Computed values

crystal  symmetry  case  functional  remark  substitutional energy [eV]
Ca2IrInN  P4/mmm, No. 123  Mn_Ir defect, 1-in-6 replacement  DFT-r2SCAN  -  -0.02
Rb2MoO2S2  C2/c, No. 15  W_Mo defect, 1-in-4 replacement  DFT-r2SCAN  doubtful: two programs disagree under PBEsol  -0.47
Sr2AlNbO6  Fm-3m  Te substituting for Al, 1 in 4  DFT-r2SCAN  -  10.37
Bi3TaO7  C222_1, No. 20  Ti_Ta defect, 1-in-4 replacement  DFT-HSE06  doubtful: it includes the strain energy of another functional's geometry  1.87